First-principles data

## gaseous triplet Ru(C2H5)Cl4I
ωB97X-V results
remark: spin-contaminated; a species has a lower, rearranged form; a species is a high-lying triplet, not what would really form
μ_tot: 2.62 D

## gaseous BiC4H10, the monomer of Bi2(Et)4, from the crystal structure (P21/c, Z = 2, primitive cell)
rev-vdW-DF2 results
total dipole moment μ_tot: 0.29 D
lowest harmonic wavenumber: 63 cm-1

## gaseous Cr(C10H12O2)(CO)3 (C10H12O2 has SMILES CC1(c2ccccc2)OCCO1), from the crystal with space group P-1, 2 formula units per primitive cell
rev-vdW-DF2 results
total dipole moment μ_tot: 5.03 D
lowest harmonic wavenumber: 27 cm-1
mean r(Cr–C): 2.083 Å

## gaseous Nb(CH3O)4F
ωB97X-D3(BJ) results
μ_tot: 0.44 D

## gaseous MoO2(acac)Cl, acac: acetylacetonate
ωB97X-D3(BJ) results
μ_tot: 7.76 D

## gaseous Sc(NMe2)2(OH), name: bis(dimethylamido)(hydroxo)scandium
ωB97M-V without VV10//ωB97X-D3(BJ) results
μ_tot: 0.29 D

## gaseous TaBr3Cl2
ωB97X-D3(BJ) results
μ_tot: 0.01 D

## gaseous Cr(C20H30Si) (C20H30Si has SMILES Cc1c(C)c(C)[c-]([Si](C)(C)[c-]2c(C)c(C)c(C)c2C)c1C), from the crystal structure (P1̄, Z = 4, primitive cell)
rev-vdW-DF2 results
total dipole moment μ_tot: 1.56 D
mean r(Cr–C): 2.149 Å

## gaseous Ir((CH3)3CNH)(CO)3
ωB97X-D3(BJ) results
μ_tot: 1.48 D

## gaseous Mo(OSiH2OSiH2OSiH2OSiH2Cl)Cl4
ωB97X-D3(BJ) results
μ_tot: 3.13 D

## gaseous In(OOH)F2
ωB97X-D3(BJ) results
μ_tot: 1.98 D

## gaseous W((CH3)3CNH)Br4
ωB97X-D3(BJ) results
μ_tot: 5.90 D

## gaseous SiH3NHN(CH3)2
ωB97X-D3(BJ) results
μ_tot: 1.85 D

## gaseous Pb(C11H21Si2)2 (C11H21Si2 has SMILES C[Si](C)(C)c1cc[c-]([Si](C)(C)C)c1), from the crystal structure (P21/c, Z = 4, primitive cell)
rev-vdW-DF2 results
total dipole moment μ_tot: 0.41 D
mean r(Pb–C): 2.786 Å

## gaseous NbF4(NEtMe), name: (ethylmethylamido)tetrafluoroniobium
ωB97M-V without VV10//ωB97X-D3(BJ) results
μ_tot: 4.85 D

## gaseous MoH(OC6H5)(MeCp)(CO)(NO)
ωB97X-D3(BJ) results
μ_tot: 4.55 D

## gaseous W(SiBrCl2)Br4
ωB97X-D3(BJ) results
μ_tot: 1.15 D

## gaseous Mo(CH3O)Br3
ωB97X-D3(BJ) results
μ_tot: 3.40 D

## gaseous InC12H25N2, the monomer of In2(C8H15N2)2(Et)4 (C8H15N2 has SMILES CCC(C)N=C1CCC[N-]1), from a hypothetical P21/c polymorph, 2 formula units per primitive cell, isotypic with the Al analogue
rev-vdW-DF2 results
total dipole moment μ_tot: 1.29 D

## gaseous Zr(CH3NCH2)(N(CH3)2)3
ωB97X-D3(BJ) results
μ_tot: 0.55 D

## gaseous Hf(PH2)I3
ωB97X-D3(BJ) results
μ_tot: 0.40 D

## gaseous Nb(OH)F4
ωB97X-D3(BJ) results
μ_tot: 2.24 D

## gaseous Hf(OH)3F
ωB97X-D3(BJ) results
μ_tot: 3.01 D

## isolated system of one neutral osmium atom and one neutral mercury atom, μ < 0 if Hg is δ−, lowest-energy electronic solution found
scalar-relativistic r2SCAN results
electric dipole moment at an internuclear distance of 1.6 Å: -0.20 D
electric dipole moment at an internuclear distance of 1.8 Å: -0.65 D
electric dipole moment at an internuclear distance of 2 Å: 0.19 D
electric dipole moment at an internuclear distance of 2.2 Å: 0.34 D
electric dipole moment at an internuclear distance of 2.4 Å: 0.51 D
electric dipole moment at an internuclear distance of 2.6 Å: 0.67 D